Simulation summary

Ge2BiSbTe2Se3 (#8) / PBE+rVV10L (remark: doubtful: it includes the strain energy of another functional's geometry) / excess enthalpy over a mechanical mixture of Cm Ge2BiSbTe5 and Cm Ge2BiSbSe5: 1.046 meV atom⁻¹